compound; symmetry; case; functional; remark; formation energy [eV per atom]; lab value
C4H4I2HgN2; C2/c; -; HSE06+D3(BJ); -; -0.1; -
NaCaAs; F-43m; -; DFT-r2SCAN; -; -1.1; -
Cs2VI5Br; I4mm; -; SevenNet-0 (machine-learned potential); doubtful: it relaxed to a cell whose proportions differ from the given one's by over 8%; -1.2; -
Sc3Cu2Li; P4/mmm; -; WC; -; -0.1; -
iron monoaluminide; Pnma; -; DFT-PBEsol; -; -0.3; FeAl (B2, Pm-3m): formation enthalpy = -50 kJ/mol
SnWS2Se2; C2/m; -; mBEEF; doubtful: it includes the strain energy of another functional's geometry; -0.2; -
Hf3NiN; Cmcm; -; WC; doubtful: it includes the strain energy of another functional's geometry; -1.2; -
ZnMg4Se2Te3; C2/m; -; DFT-PBEsol; -; -0.8; -
Au3Ga; Immm; -; DFT-PBEsol; -; -0.1; -
Ba2SbTaO6; C2/m; -; DFT-r2SCAN; -; -2.8; -
Zr3Al4; Immm; -; DFT-PBEsol; -; -0.5; -
ZnInGaSe3Te; P1; P1 site ordering, fraction of unlike pairs = 67%; vdW-DF-cx; doubtful: it includes the strain energy of another functional's geometry; -0.5; -
HfReSe3Te; Pm; -; r2SCAN+rVV10; -; -0.7; -
Ga2AlAs3; C222; -; DFT-r2SCAN; -; -0.5; -
In3AlGa2P3Sb3; P31m; P31m site ordering, fraction of unlike pairs = 33%; DFT-PBEsol; -; -0.2; -
B6NP5; Pmm2; -; PET-MAD-S 1.6 (machine-learned potential); -; -0.4; -
Ta3ZrW2C3; P3m1; -; MACE-MPA-0 (machine-learned potential); -; -0.4; -
Hf3VSe8; R-3m; -; PET-OMat-S (machine-learned potential); doubtful: it includes the strain energy of another functional's geometry; -1.1; -
MgAgZn2Se4; Ama2; -; r2SCAN+SOC; -; -0.7; -
SrCaTiO4; Cmcm; -; MACE-MPA-0 (machine-learned potential); -; -3.2; -
Cd2Mg5S7; R3m; -; DFT-PBEsol; -; -1.2; -
TaO2; P21/c; -; DFT-HSE06; doubtful: it includes the strain energy of another functional's geometry; -2.7; -
Sr2Pd4ZnGe3; P-4m2; -; DFT-r2SCAN; -; -0.7; -
SnGeSe2; R-3m; -; DFT-PBEsol; -; -0.3; -